First-principles data

Ba2HfTiSe6 (space group P-3m1), +3% uniaxial strain along [0001]; PBE+SOC; density of states within about 0.2 eV of the Fermi level: 0.235 states/eV per atom
Al3P8V3 (space group R3, #146); DFT (PBE); calculated band gap: 0.00 eV